First-principles data

CoTaSi (#216), Mo substitutional on Ta, substituted fraction x = 1/8 / PET-OMat-S (machine-learned potential) / substitutional energy 0.98 eV
HgZnO2 (R-3m), (11-20) surface, 9.6 Å film / DFT-LDA (remark: doubtful: it includes the strain energy of another functional's geometry) / γ_surf 0.66 J m-2
Pt3SnS5Te3 (#1), Se substitutional on Te (site 3 of 3), substituted fraction x = 1/6 / MACE-MPA-0 (machine-learned potential) (remark: doubtful: it includes the strain energy of another functional's geometry) / substitutional energy -0.02 eV
Zn2Pd9W (#123) / r²SCAN+SOC / enthalpy of formation -0.26 eV/atom